Calculated properties

Formula, Symmetry, Functional, Theoretical optical absorption onset relative to Eg [eV], Threshold energy for direct absorption of 10 per micrometer [eV], α_dir(589 nm) [per μm], Theoretical maximum power conversion efficiency of a 0.5 μm thick solar cell from direct absorption [%]
K2Ce2SnSe6, C2/m, r2SCAN+rVV10 shifted to the HSE06 gap, 0.13, 1.71, 0.18, 25.3
Na2Pb2InBr7, Imm2, r2SCAN shifted to the HSE06 gap + SOC, 0.00, 2.85, 2.3, 27.4
ThSrNa2Te4, P2/m, r2SCAN+rVV10 shifted to the HSE06 gap, 0.76, 2.85, 0.10, 9.1
Sc3SI4Br3, P3m1, r2SCAN+rVV10 shifted to the HSE06 gap, 0.30, 3.55, 0.00, 5.5
Cr2LiF6, Pc, r2SCAN+U shifted to the HSE06 gap, 0.03, 2.66, 0.00, 8.6
CuYLa2S5, Pnma, r2SCAN shifted to the HSE06 gap, 0.71, 3.17, 0.54, 15.7
OsBiBa2O6, R-3, r2SCAN shifted to the HSE06 gap, 0.18, 2.74, 0.00, 12.3
RuCoSr2O6, C2/m, r2SCAN+U shifted to the HSE06 gap, 0.27, 2.49, 0.00, 12.8